Simulation summary

vdW-DF3-opt2 gives SnGeO2 (P-1) a formation energy of -1.4 eV per atom.
GGA-PBE gives InLa3B (Pm-3m) a formation energy of -0.2 eV per atom.